Calculated properties

At the hybrid DFT (HSE06) level, the complex formed by N at the O position and Ge at the Y position in cubic yttrium oxide (charge +3, spin 1/2, on the Y site with 6 O at a mean 2.28 Å, about C1 symmetry, nucleus: Y with 6 O at 2.20 to 2.42 Å, 3.27 Å from the atom with the most spin) (remark: the isotropic part lacks core polarization) shows a ⁸⁹Y principal hyperfine coupling constant (smallest in magnitude) of -5.02 MHz, a ⁸⁹Y principal hyperfine coupling constant (intermediate in magnitude) of -5.04 MHz and a ⁸⁹Y hyperfine A-tensor eigenvalue of largest magnitude of -7.35 MHz.